DFT results

Crystal  Symmetry  Case  Method  Remark  Result
a-InGaZnO4 obtained at a quenching rate of 270 K ps⁻¹  -  O atom (bonded to 2 Ga and 1 Zn at 1.83 to 1.95 Å), defect-free, quenched sample 4  r2SCAN with semicore states  such values missed their lab check; a learned potential made the glass  NQCC C_Q for ¹⁷O 5.74 MHz
elementary step Si2H6_ad → 2 SiH3_ad on Mo(110) with a F precoverage of 10.7 × 10¹⁴ atoms/cm²  -  1.12 nm² cell  optB88-vdW//rev-vdW-DF2  the same calculation in rev-vdW-DF2 missed its lab check on clean surfaces' barriers; the layer has a lower arrangement that the search missed; any barrier to entering the layer is left out; only an estimate, as no saddle converged; further bonds break past the saddle  ETS relative to the gas-phase reactant -0.12 eV
bare α-Al2O3(0001)  -  N atom (bonded to H, C and Si, and to Al of the surface; one of 2 alike) of intact adsorbed SiH2(NHtBu)2, coverage 0.73 per nm²  r2SCAN ΔSCF on r2SCAN+rVV10 geometries  its lab check passed, but had no case like this; partly dissociated, with a bond stretched by over 18%; a bond of the surface opens  N 1s core-level binding energy (CLBE, from the surface's pre-adsorption vacuum level, aligned to one measured peak) 403.43 eV
amorphous In-Ga-Zn-O (In:Ga:Zn = 1:3:2)  -  Zn atom (bonded to 4 O; 3.43 Å from the defect) at an O vacancy (charge +2; the missing O was bonded to 1 In, 1 Ga and 1 Zn; nearest metals In at 2.4 Å, Zn at 2.4 Å, Ga at 3.2 Å, Ga at 3.3 Å and In at 3.4 Å)  HSE06 on r2SCAN geometries  such values missed their lab check; a learned potential made the glass; includes a lasting rearrangement of the glass  ⁶⁷Zn C_Q 28.5 MHz
Ru (0001), bare  -  Hf(NO3)4 adsorbed on a full inhibitor layer of aniline (bound by aniline → C6H6N* + ½ H2; 1.9 per nm²), 1.57 nm² cell  r2SCAN+rVV10  not checked against measurements  energy change on adsorption of the intact molecule (negative if bound) -3.63 eV
amorphous Al2O3 between Mo(110) electrodes with 6.2 more O per nm²  -  O atom (bonded to 1 Al at 1.81 Å and 2 Mo at 1.97 to 2.06 Å; 2.5 Å from the defect's centre; 1.3 Å outside the electrode's outer plane) at a Mo vacancy (0.3 Å outside the electrode's outer plane) in a stack  LAK ΔSCF on r2SCAN geometries  atoms' shifts narrowly missed their lab check; one small model of the interface; the stack has a lower, rebuilt form; the shift's zero is unsure by a few tenths of an eV  O 1s core-level shift (CLS) referenced to the average binding energy 3 to 5.5 Å from the metal in amorphous Al2O3 with the defect absent -1.95 eV
boron-doped wurtzite GaN (4.17% of cation sites)  -  (0001) film at +1% biaxial strain, one quasi-random Ga46B2N48 cell, uniform polarization reversal through the layered hexagonal structure  DFT (LDA)  -  c-axis spontaneous polarization, half the polarization change on switching 135.0 μC/cm2
amorphous Si3N4, surface groups: 4.3 NH2/nm² + 4.3 NH/nm²  -  reaction [C2H3O2]* + MoOF4 → F* + [C2H3O2]MoOF3 at a full inhibitor layer of acetic acid (bound by AcOH + NH2* → C2H3O2* + NH3; 4.3 per nm²), less one molecule per cell,, 1.16 nm² cell  r2SCAN+rVV10  not checked against measurements; from a constrained structure, not a true saddle; its edge-sharing tetrahedra may be unusually reactive; one patch of a glass that a learned potential made; the slab has a lower form  ETS relative to the separated reactants 0.51 eV; ETS − EIS, with the adsorbed state as initial state (IS) 1.77 eV
(0001) face of α-quartz (SiO2) carrying 9.7 geminal silanol groups per square nanometre  -  ordered monolayer of the aminosilane C8H21NSi (O-H* + R-SiMe2(NMe2) → O-SiMe2R* + HNMe2, R = butyl), 3.25 molecules per nm², 2 per cell  rev-vdW-DF2  this kind of calculation missed its lab check  monolayer thickness (top atom of the uncoated surface to top atom of the molecules, excluding H) 6.4 angstrom
Si(100)-(2×1):F with F–Si–Si–F dimers  -  O atom (in CO; bonded to C) of reacted CO (inserted into a surface Si-Si bond), coverage 0.85 per nm²  PBEsol ΔSCF on r2SCAN+rVV10 geometries  not checked against measurements; other products may be lower; less sure, as electrons probably drifted into a level that the hole pulls down  ΔEB(O 1s) relative to C-bonded O in CO gas -5.75 eV
a free-standing (010) film of 4 cation layers cut from polar orthorhombic (Pca21) HfO2  -  polar axis c, bare  r2SCAN+rVV10  not checked against measurements; it may have no barrier to the lower form; only metastable  average Bader charge on the cations of cation plane 1, counting inwards from the surface (mean of the two sides) 2.57 e; average Bader charge on the cations of cation plane 2, counting inwards from the surface (mean of the two sides) 2.65 e
reactant complex (RC) of the protolysis SiCl4(g) + N2H4(g) → SiCl3NHNH2(g) + HCl(g)  -  singlet  ωB97X-D3(BJ)  -  length of the Si–Cl bond that is cleaved in the reaction 2.08 angstrom; Mayer bond order for the silicon–chlorine bond that undergoes cleavage in the reaction 1.10; length of the H–N bond that is cleaved in the reaction 1.02 angstrom; Mayer bond order for the hydrogen–nitrogen bond that undergoes cleavage in the reaction 0.98; d(Si–N) for the bond formed by the reaction 2.04 angstrom; Si–N Mayer BO (bond made in the reaction) 0.70
the aqueous cleavage of the Si-Si bond of Si(OH)2F-SiH3 (a cluster model of silicon) by HF  -  3 further explicit waters, etchant at 1 mol/L, associative path  DLPNO-CCSD(T)/CBS//B3LYP-D4 plus ωB97M-V/SMD solvation  this method missed its lab check  Gibbs free energy of activation ΔG‡ at 25 °C for the greatest climb from the reactants or any previously reached minimum 92.7 kJ mol⁻¹; log10 k (Eyring, per bond, k in s⁻¹, 25 °C, 1 M etchant) -3.4
α-gallium nitride  -  substitutional ruthenium on the gallium site, net spin 0 μB at charge +1 and 1 μB at charge 0  DD-r2SCAN  such values missed their lab check  Eem for electron capture at q = +1 (vertical, if radiative) 0.44 eV; vertical photoionisation energy for electron release from charge state 0 1.80 eV; Eem for hole capture at q = 0 (vertical, if radiative) 1.89 eV; vertical optical transition energy for hole ionization at q = +1 3.25 eV
one Li atom on free-standing graphene with a divacancy whose 4 rim atoms are alternately substituted by N and O  -  where it lands, in a periodic sheet of 70 atoms  r2SCAN+rVV10  -  work function of the atom-bearing side 3.76 eV
filled skutterudite Co4SnSb12  -  r2SCAN structure  r2SCAN + spin-orbit coupling  -  ρ₀λ product (constant mean free path approximation) 31.9 ×10⁻¹⁶ Ω m²
gas-phase reaction Ru(PF3)4 → Ru(PF3)3 + PF3  -  -  PBE0-D3(BJ)  -  reactant Ru-P distance to the leaving group 2.236 angstrom; cumulative Wiberg-Mayer bond order of the leaving ligand to the remaining fragment 0.72; relaxed bond stiffness (inverse compliance) of the bond being cleaved 191 N/m; Q_Bader(L), L = leaving ligand, reactant geometry 0.03 e; electronic bond dissociation energy without fragment relaxation 217 kJ mol⁻¹
F on O's site in amorphous In-Ga-Zn oxide (In:Ga:Zn = 1:3:6)  -  at an O site originally bonded to Ga at 1.83 Å, Zn at 1.94 Å, Zn at 1.94 Å, Zn at 2.40 Å, Fermi level at the conduction band minimum, against ½F2 and ½O2  DFT-r2SCAN  a learned potential made the glass; not checked against measurements; one site in one model  formation energy of the defect in the +1 charge state -0.76 eV
gaseous V(SH)4  -  name: tetrakis(sulfanyl)vanadium  ωB97M-V without VV10//ωB97X-D3(BJ)  not checked against measurements  electronic contribution to the mean static polarizability 19.5 Å3
zinc-blende indium arsenide  F-43m  substitutional nickel on the indium site, in the growth that favours it most, with chemical potentials relative to the elements of -0.37 eV for Ni and -0.46 eV for In  r2SCAN+rVV10 with HSE06 band edges  not checked against measurements  formation energy at the VBM for charge state 0 1.76 eV; formation energy at the VBM for charge state -1 2.14 eV; ΔHf (EF = E_VBM + Eg/2) 1.76 eV
cubic trimolybdenum silicide  Pm-3n  (100) slab, outer planes as cut: Mo/Mo2Si/Mo/Mo2Si at depths of 0.0/1.2/2.4/3.7 Å  rev-vdW-DF2  not checked against measurements  work function φ 4.2 eV
clean GaN(11-20)  -  neutral C atom on N's site, 1.14 nm² cell  HSE06-D3(BJ)//r2SCAN+rVV10  r2SCAN+rVV10 missed its lab check  segregation energy from the fifth atomic layer to the top atomic layer (negative if favourable) -1.00 eV; segregation energy from the fifth atomic layer to the second atomic layer (negative if favourable) -0.26 eV; E_seg (atomic layer 5 → 3, negative if favorable) -0.22 eV; segregation energy from the fifth atomic layer to the fourth atomic layer (negative if favourable) 0.05 eV
bare TiN(100)  -  tricarbonyl(trimethylenemethane)ruthenium adsorbed on a full inhibitor layer of trimethoxy(propyl)silane (bound by Si(nPr)(OMe)3 → SiC5H13O2* + CH3O*; 1.7 per nm²), 1.78 nm² cell  rev-vdW-DF2//r2SCAN+rVV10  not checked against measurements; its electronic state is in doubt  energy change on adsorption of the intact molecule (negative if bound) -0.43 eV
C-substituted Pbca Hf0.5Zr0.5O2 (antipolar orthorhombic), C/(all cations) = 12.5%  -  stress-free, one quasi-random Hf14Zr14C4O64 cell  r2SCAN+rVV10  not checked against measurements  calculated electronic band gap (counting any defect levels) 3.7 eV